Calculated properties

PBE0-D3(BJ)/SMD//B3LYP-D4 with 12 explicit outer waters predicts that the aqueous half-reaction [CrO2(OH)2] + 2 H2O + 3 H⁺ + 3 e⁻ ⇌ [Cr(OH)3(H2O)3] (remark: the method's mean absolute error on like measurements is 0.19 V; a species often fell apart among outer waters) has a standard electrode potential vs SHE of 1.40 V.

rev-vdW-DF2 with HSE06 band edges predicts that Ta on Hf's site in HfZrO4 (space group Cmmm) (with the pure elements as reservoirs) (remark: not checked against measurements) has a midgap formation energy of 1.33 eV and a favored charge state for the Fermi level at the gap center of 1 e.

r²SCAN-D4/SMD//B3LYP-D4 gives the aqueous reaction with reactants H2O2 and SiH(GeH3)3 and products H2O and SiH(GeH3)2(OGeH3) (1 molar in pure water, molecules treated as undissociated, explicit solvent omitted) (remark: checked against only a few measurements) a reaction free energy at 25 °C of -397.8 kJ/mol.

DFT (PBEsol) gives hexagonal LaPdCd (space group P-62m) (at the r2SCAN equilibrium geometry) a resistivity–mean free path product for transport along a, constant-λ approximation of 22.7 ×10⁻¹⁶ Ω m², a ρ₀λ product along c (constant mean free path approximation) of 12.4 ×10⁻¹⁶ Ω m² and a resistivity-mean free path product ρλ in the constant-λ approximation (from the orientationally averaged conductivity) of 17.8 ×10⁻¹⁶ Ω m².

transition-state theory on optB88-vdW//r²SCAN+rVV10 gives MoO2Cl2 adsorbed on bare NiAl(110) slab (0.92 nm² periodic slab model) (remark: not checked against measurements; a structure isn't fully relaxed) an Arrhenius desorption activation energy of the intact molecule at 250 °C of 2.42 eV, a decadic logarithm of the molecular desorption rate constant in s⁻¹ at 150 °C of -10.4, a decadic logarithm of the molecular desorption rate constant in s⁻¹ at 250 °C of -4.8, a decadic logarithm of the molecular desorption rate constant in s⁻¹ at 350 °C of -1.1 and a decadic logarithm of the molecular desorption rate constant in s⁻¹ at 450 °C of 1.6.

r²SCAN+rVV10 gives iPrOH adsorbed on a free monolayer of WSe2 (coverage 0.66 × 10¹⁴ cm⁻², molecular state) (remark: not checked against measurements) an energy of adsorption, negative when adsorption is favorable of -0.34 eV.

LAK on r²SCAN geometries gives an In atom (bonded to 4 O; to 5 O without the defect; 2.71 Å from the defect) at an O vacancy (charge +2; the missing O was bonded to 4 In; nearest metals In at 1.8 Å, In at 2.3 Å, In at 2.7 Å, In at 2.7 Å and In at 3.4 Å) in amorphous ternary oxide containing indium and zinc in a mole ratio of 1 to 1 (remark: such values missed their lab check, which had only other elements; a learned potential made the glass; the structure isn't a minimum in HSE06; includes a lasting rearrangement of the glass) a ¹¹⁵In quadrupolar coupling constant C_Q of -154 MHz.

HSE06 hybrid DFT predicts that N on O's site in amorphous In-Ga-Zn oxide (In:Ga:Zn = 2:1:2) (remark: a learned potential made the glass; not checked against measurements, and a related check on crystals missed) has a transition energy E(+1/-1), standard deviation over sites of 0.25 eV and a σ[ε(+1/-1) − EV] over sites of 0.28 eV.

rev-vdW-DF2 predicts that the next CO adsorbed on the (111) face of rhodium with an existing adlayer of 6.0 CO/nm² (periodic surface cell of 1.01 square nanometres) (remark: this method missed its lab check on clean surfaces) has an Ead (negative = bound) of -1.90 eV and a ΔE_ads relative to the clean surface (positive = weaker adsorption) of 0.20 eV.

DD-PBE0 on HSE06 geometries gives Co incorporated on the In sublattice (Co_In) in c-In2O3 (charge 0, spin 2, on the In site with 6 O at a mean 2.18 Å, about S6 symmetry, nucleus: In with 6 O at 2.13 to 2.24 Å, 3.81 Å from the atom with the most spin, mean of 6 alike) a ∫(ρ↑ − ρ↓) dV over the atom's Voronoi cell of 0.002 electrons.

r²SCAN-D4/SMD//B3LYP-D4 predicts that Si-Ge bond breaking by OH⁻(aq) in SiGe modeled as a SiH2(OH)-Ge(GeH3)3 cluster (3 added explicit waters, c(etchant) = 1 mol/L, direct no-adduct path instead of the lowest path located) (remark: this method missed its lab check; ωB97M-V's barriers for Ge and SiGe are far above those from measured etch rates) has an overall free-energy barrier ΔG‡ (25 °C, largest climb from the reactants or any earlier minimum) of 59.4 kJ/mol.

HSE06 hybrid DFT predicts that orthorhombic ScNiP (space group Pnma) (structure optimized with r2SCAN, axes chosen so that c > a > b) (remark: its Fermi surface is small, so slight doping could change this greatly; this method found a gap on its coarse mesh, which may be false) has a Sharvin conductance per unit area through the (001) plane of 0.0112 ×10¹⁵ S/m², a Sharvin conductance per unit area through the (100) plane of 0.00925 ×10¹⁵ S/m², a Sharvin conductance per unit area through the (010) plane of 0.0229 ×10¹⁵ S/m², a Sharvin conductance per unit area through the (110) plane of 0.0204 ×10¹⁵ S/m², a Sharvin conductance per unit area through the (101) plane of 0.0111 ×10¹⁵ S/m² and a Sharvin conductance per unit area through the (011) plane of 0.0211 ×10¹⁵ S/m².

r²SCAN ΔSCF on r²SCAN+rVV10 geometries predicts that a C atom (bonded to 3 H and Pt; one of 3 alike) of intact adsorbed Pt(MeCp)Me3 on clean amorphous InGaZnO4 (adsorbed at a surface density of 0.86 × 10¹⁴ per cm²) (remark: not checked against measurements; one small patch, and a learned potential made the glass) has a core-level C 1s binding-energy shift (relative to C bonded to 3 H and Pt in gaseous Pt(MeCp)Me3) of 0.73 eV, an initial-state part of the C 1s shift (relative to C bonded to 3 H and Pt in gaseous Pt(MeCp)Me3) of 1.63 eV and a final-state (screening) part of the C 1s shift (relative to C bonded to 3 H and Pt in gaseous Pt(MeCp)Me3) of -0.90 eV.

r2SCAN meta-GGA predicts that interstitial Ti in HfO2 (space group Pca21) (in the lowest form on its migration path) (remark: not checked against measurements) has a minimum principal component of the elastic dipole tensor, charge state +4, Fermi level at the valence band maximum (positive for expansion) of 18.6 eV, a P2 (principal elastic dipole components ordered P1 ≤ P2 ≤ P3, positive = expansive), q = +4, EF = E_VBM of 28.4 eV and a largest principal value of the elastic dipole tensor in charge state +4 with the Fermi level at the VBM (positive for lattice expansion) of 50.7 eV.

DFT (PBEsol) gives F at the Ir(111)/α-quartz SiO2(0001) coincidence interface with O-terminated SiO2 (one solute atom per 0.83 nm², with SiO2 strained -0.4% and -0.4% to fit a 13:4 surface-cell match at 13.9° rotation) (remark: the same calculation in r2SCAN missed its lab check; an idealized interface, with no sites tried inside the SiO2; the partner has distorted; a lower, rearranged form isn't counted; the fracture surfaces are metastable; the bare oxygen-rich face may have a lower form) a Rice-Wang change in work of separation per solute atom, solute on the Ir fracture surface (negative if embrittling) of -0.39 eV.

r2SCAN meta-GGA gives the Σ83 (735)[11-2] symmetric tilt grain boundary in bcc W (remark: not checked against measurements) a separation energy of 5.01 J/m^2.

a collision-limit estimate on CCSD(T)//PBE0-D3(BJ) predicts that the gas-phase reaction Sn(Me-amd)2 → Sn(Me-amd) + Me-amd (Me-amd: N,N'-dimethylacetamidinato) (remark: not checked against measurements; the program warned about an electronic state) has a log₁₀ of the upper-bound high-pressure-limit rate coefficient in s⁻¹ at 200 °C of -15.6, a log₁₀ of the upper-bound high-pressure-limit rate coefficient in s⁻¹ at 300 °C of -9.3 and a log₁₀ of the upper-bound high-pressure-limit rate coefficient in s⁻¹ at 400 °C of -5.0.

optB88-vdW//rev-vdW-DF2 gives the reaction SiH2Cl* → SiH2* + Cl* on Si-terminated NiSi2(111) (remark: the same calculation in rev-vdW-DF2 missed its lab check) a forward activation barrier from the adsorbed reactant of 0.71 eV.

LAK on r²SCAN geometries predicts that an In atom (bonded to 4 O at 1.99 to 2.17 Å) in In-Ga-Zn oxide (amorphous, 3:1:2 metal atomic ratio) (quenched, defect-free, sample ID 4) (remark: such values missed their lab check, which had only other elements; a learned potential made the glass) has a ¹¹⁵In quadrupolar coupling constant C_Q of -353 MHz.

ωB97M-V/SMD//B3LYP-D4 gives the aqueous-phase indium–phosphorus bond oxidation of In(OH)2(H2O)-PH2 (a model cluster for InP) with H2O2 as the oxidizing agent and H3O⁺ present (1 mol dm⁻³ preassociated etchant, 3 further water molecules treated explicitly, oxidation in more than one elementary step) (remark: this method missed its lab check; probably too high, as this functional overestimates saddles with a long O-O bond; includes the metal's uptake of water; the metal may hold too few waters) a Gibbs energy of the first transition state relative to the separated reactants (P-O forms, O-O breaks and 2 H transfers, 25 °C) of 55.0 kJ/mol.

HISS gives a regular Si-Si bond with added 2 F near the interface of Si4O5N2 on Si(001) (1.0 angstroms inside the silicon from interface 1) (remark: one site in one model; not checked against measurements) an energy required to remove 2 F as free atoms, with the charge staying at 0 of 9.38 eV, a binding energy (positive if bound) relative to 2 free F atoms (Fermi level at the VBM of Si) of 9.38 eV, a binding energy (positive if bound) relative to 2 free F atoms (Fermi level at mid-gap of Si) of 9.38 eV and a binding energy (positive if bound) relative to 2 free F atoms (Fermi level at the CBM of Si) of 9.38 eV.

PBE0-D4//rev-vdW-DF2 predicts that gaseous Ga2(NMe2)4(Me)2 in the saturated vapor over solid Ga2(NMe2)4(Me)2 (molecular crystal, space group P21/c, 4 formula units per primitive cell, an ordered model of a disordered crystal) (remark: the same calculation in rev-vdW-DF2 missed its lab check on differences between like compounds; melting and decomposition are ignored; this method overstates metal-organics' vapor pressures, on average over tenfold) has a mole fraction at T(P_vap = 1 Torr) of 1.

PBE0-D3(BJ)/SMD//B3LYP-D4 with no outer waters predicts that the aqueous conversion of [ReO3Cl(H2O)2] (distorted octahedral, singlet) to [ReO3Cl] (tetrahedral, singlet) (atom balance closed with H2O(liq)) (remark: not checked against measurements) has a ΔG° at 25 °C of -6.1 kJ/mol.

HSE06 hybrid DFT predicts that an O vacancy in amorphous Ga-Zn oxide (Ga:Zn = 5:1) (174-atom sample no. 6, Fermi level at the conduction band minimum, against ½O2) (remark: a learned potential made the glass; not checked against measurements) has an E_f + Em (lowest formation energy, long-range migration barrier), q = +2 of 5.42 eV.